Simulation summary

According to r2SCAN+rVV10, F-43m ZnS(110) on Pnma Sb2S3(100) has a work of separation of 0.293 J/m², a shortest distance across of 2.50 Å and an interface dipole of 0.701 eV.

According to r2SCAN with hybrid band edges, a-Si0.8Ba0.2O1.8/gallium nitride (remark: a learned potential made the glass; this method failed a lab check: barrier for electrons) has an electron barrier of 3.07 eV.